DFT results

crystal	space group	method	formation energy per atom [eV/atom]
orthorhombic Sr2Nb2O7	Cmc21, No. 36	r2SCAN+rVV10	-3.25